Calculated properties

crystal & symmetry & method & energy of formation [eV/atom] \\
\hline
TiTaNb & P3m1, #156 & r²SCAN & 0.03 \\